First-principles data

Crystal	System	Method	Remark	Reaction energy for separately adsorbed reactants and products [eV]
surface reaction cyclo[CCCH(O)CHCHCH](a) → CCHCHCHCH(C)O(a) on the Ru(10-15) facet	-	r2SCAN+rVV10//rev-vdW-DF2	not checked against measurements	-0.45
H2* dissociation to 2 H* on N(CH3)2/Mo(110) at a coverage of 2.7 N(CH3)2/nm²	slab area 1.12 × 10⁻¹⁴ cm² per cell	optB88-vdW//rev-vdW-DF2	not checked against measurements; an adsorbed state may be short-lived	-1.10